{"compound": "quartz (SiO2)", "space_group": "P3_221", "system": "complex formed by an interstitial Li atom and C incorporated on the Si sublattice (Li_i–C_Si), charge -1, C1 symmetry, local vibrational mode: the 3rd highest of 3, in a phonon gap", "method": "RPBE at r2SCAN's lattice", "remark": "its lab check passed, but had no case like this", "ω_harm [cm⁻¹]": 931}